Calculated properties

| compound | system | functional | remark | QCC C_Q for In-115 [MHz] | electric field gradient asymmetry parameter |
|---|---|---|---|---|---|
| low-density amorphous structure of InGaZnO4 at 5.53 grams per cubic centimetre | In atom (bonded to 5 O; 3.06 Å from the defect) at interstitial H (charge +1; as a hydroxyl; nearest metals In at 2.6 Å, Zn at 2.7 Å, In at 2.8 Å, Ga at 3.0 Å and In at 3.1 Å) | r2SCAN | such values missed their lab check, which had only other elements; a learned potential made the glass | -227 | 0.62 |